1. BiScSb2Te6, Pb incorporated on the Sb sublattice (site 1 of 2) in a sheet, 1 out of 4: r2SCAN+rVV10 (remark: doubtful: the moment doesn't fit the electron count, so bands are partly filled on this k-mesh) total magnetic moment per cell 0.777 Bohr magnetons, maximum atom-resolved spin moment 0.062 Bohr magnetons
2. In8O11N [P1], two widely spaced dopants: r2SCAN+rVV10 total magnetic moment per cell 2 Bohr magnetons, maximum atom-resolved spin moment 0.668 Bohr magnetons
3. gallium aluminum phosphide Ga3AlP4 [Amm2], neutral P-site vacancy (next to 1 Al and 3 Ga), 32 atoms/cell: PBE (remark: doubtful: the moment doesn't fit the electron count, so bands are partly filled on this k-mesh) total magnetic moment per cell 0.576 Bohr magnetons, maximum atom-resolved spin moment 0.046 Bohr magnetons
4. gallium aluminum oxide GaAl3O6 [Cm], neutral Al-site vacancy (site 3 of 3), 30 atoms/cell: rSCAN total magnetic moment per cell 3 Bohr magnetons, maximum atom-resolved spin moment 0.582 Bohr magnetons
5. Nb2Li16N8O [R-3], neutral interstitial F atom, 27 atoms/cell: PBEsol total magnetic moment per cell 1 Bohr magnetons, maximum atom-resolved spin moment 0.054 Bohr magnetons
6. CsICl2 [R-3m], Se incorporated on the I sublattice, 1 out of 8: MS2 total magnetic moment per cell 1 Bohr magnetons, maximum atom-resolved spin moment 0.446 Bohr magnetons
7. Ba2ZrTiO6 [Fm-3m], neutral Ba vacancy, 30-atom cell: HSE06 (remark: doubtful) total magnetic moment per cell 2 Bohr magnetons
8. SnSi3O8 [P2/m], N incorporated on the O sublattice (site 4 of 4), x_N = 12.5%: PBE total magnetic moment per cell 1 Bohr magnetons, maximum atom-resolved spin moment 0.558 Bohr magnetons
9. scandium indium aluminum nitride ScInAlN3 [P3m1], neutral Al-site vacancy, 24 atoms/cell: PBE (remark: doubtful: the moment doesn't fit the electron count, so bands are partly filled on this k-mesh) total magnetic moment per cell 1.536 Bohr magnetons, maximum atom-resolved spin moment 0.168 Bohr magnetons
10. ilmenite-type NbLiO3 [R-3], N incorporated on the O sublattice, 1 out of 24: PBEsol total magnetic moment per cell 1 Bohr magnetons, maximum atom-resolved spin moment 0.548 Bohr magnetons
11. beta-Si3N4 [P63/m], C substituting for N (site 2 of 2), 12.5% C: r²SCAN total magnetic moment per cell 1 Bohr magnetons, maximum atom-resolved spin moment 0.400 Bohr magnetons
12. gallium phosphide GaP [P3m1], Mg incorporated on the Ga sublattice, 1 out of 18: PBE (remark: doubtful) total magnetic moment per cell 0.143 Bohr magnetons, maximum atom-resolved spin moment 0.010 Bohr magnetons
13. strontium sulfide SrS2 [I4/mcm], Br incorporated on the S sublattice, 1 out of 16: PBEsol (remark: doubtful) total magnetic moment per cell 0.263 Bohr magnetons, maximum atom-resolved spin moment 0.104 Bohr magnetons
14. SiGe [Imm2], neutral Si-site vacancy (site 4 of 5), 50 atoms/cell: PBEsol (remark: doubtful) total magnetic moment per cell 0.251 Bohr magnetons, maximum atom-resolved spin moment 0.027 Bohr magnetons
15. Ba2SrO3 [P-3m1], neutral Cu interstitial, 24-atom cell: PBE+D4+U (remark: doubtful) total magnetic moment per cell 0.091 Bohr magnetons, maximum atom-resolved spin moment 0.005 Bohr magnetons
16. lead mercury sulfide PbHgS2 [R3m], Cu incorporated on the Hg sublattice, 1 out of 7: rev-vdW-DF2 total magnetic moment per cell 1.001 Bohr magnetons, maximum atom-resolved spin moment 0.230 Bohr magnetons
17. GeSiO4 [Cmmm], N incorporated on the O sublattice (next to 2 Ge and 1 Si), 12.5% N doping, -1% biaxial strain in the (001) plane ({001} in the parent tetragonal cell): PBEsol total magnetic moment per cell 0.991 Bohr magnetons
18. LiNbO3-type SnMnO3, Ga incorporated on the Sn sublattice, 1 out of 8: PBEsol total magnetic moment per cell 0.582 Bohr magnetons, maximum atom-resolved spin moment 3.859 Bohr magnetons
19. Pt4SeS7, Br substituting for S (site 1 of 3) in a sheet, 1 in 21: PBE (remark: doubtful) total magnetic moment per cell 0.497 Bohr magnetons, maximum atom-resolved spin moment 0.048 Bohr magnetons
20. gallium aluminum nitride GaAlN2 [Pmn21], C incorporated on the N sublattice (next to 1 Al and 3 Ga), 1 out of 16: PBEsol (remark: doubtful: the moment doesn't fit the electron count, so bands are partly filled on this k-mesh) total magnetic moment per cell 0.795 Bohr magnetons, maximum atom-resolved spin moment 0.181 Bohr magnetons
21. Al8P3As5 [R3m], neutral Al-site vacancy (site 3 of 8), 48 atoms/cell: PBEsol (remark: doubtful: the moment doesn't fit the electron count, so bands are partly filled on this k-mesh) total magnetic moment per cell 1.667 Bohr magnetons, maximum atom-resolved spin moment 0.176 Bohr magnetons
22. Mo2Se3Te [P3m1], neutral Mo-site vacancy (next to 3 Se and 3 Te), 24 atoms/cell: HSE06 (remark: doubtful) total magnetic moment per cell 0.000 Bohr magnetons
23. chromium fluoride Cr2F5 [C2/c], Mn incorporated on the Cr sublattice (6-fold site), 1 out of 8: PBE total magnetic moment per cell 29 Bohr magnetons, maximum atom-resolved spin moment 4.873 Bohr magnetons
24. barium zirconium titanium oxide Ba3ZrTi2O9 [Cmm2], neutral Ba-site vacancy (site 2 of 2), 30 atoms/cell: RPBE (remark: doubtful: the moment doesn't fit the electron count, so bands are partly filled on this k-mesh) total magnetic moment per cell 0.644 Bohr magnetons, maximum atom-resolved spin moment 0.074 Bohr magnetons
25. InGa5P6 [P3m1], neutral In-on-P antisite (site 5 of 6), 36-atom cell: PBE (remark: doubtful) total magnetic moment per cell 0.135 Bohr magnetons, maximum atom-resolved spin moment 0.019 Bohr magnetons
26. WMoSTe3 [P3m1], Sb substituting for Te (site 1 of 3), 8.33% Sb: LDA (remark: doubtful) total magnetic moment per cell 0.004 Bohr magnetons, maximum atom-resolved spin moment 0.001 Bohr magnetons
27. Ga4P3As [P-4m2], neutral P-site vacancy (site 2 of 2), 32 atoms/cell: PW91 (remark: doubtful) total magnetic moment per cell 0.001 Bohr magnetons, maximum atom-resolved spin moment 0.000 Bohr magnetons
28. scandium indium nitride Sc3In2N5 [C2/m], C incorporated on the N sublattice (site 1 of 3), x_C = 6.67%: PBEsol (remark: doubtful) total magnetic moment per cell 0.342 Bohr magnetons, maximum atom-resolved spin moment 0.082 Bohr magnetons
29. NiPS3 [C2/m], neutral P-site vacancy, 30 atoms/cell: LDA (remark: doubtful: the moment doesn't fit the electron count, so bands are partly filled on this k-mesh) total magnetic moment per cell 2.613 Bohr magnetons, maximum atom-resolved spin moment 0.493 Bohr magnetons
30. InGa2Al3N6 [P3m1], neutral Ga vacancy (site 1 of 2), 36-atom cell: PBEsol (remark: doubtful: the moment doesn't fit the electron count, so bands are partly filled on this k-mesh) total magnetic moment per cell 2.36 Bohr magnetons, maximum atom-resolved spin moment 0.500 Bohr magnetons
31. cesium potassium bromide CsKBr2 [R-3m], neutral K-site vacancy, 28 atoms/cell: PBE+D3 total magnetic moment per cell 1 Bohr magnetons, maximum atom-resolved spin moment 0.126 Bohr magnetons
32. manganese zinc oxide MnZn5O6 [P3m1], Ga incorporated on the Zn sublattice (site 4 of 5), x_Ga = 6.67%: PBEsol total magnetic moment per cell 14.95 Bohr magnetons, maximum atom-resolved spin moment 4.347 Bohr magnetons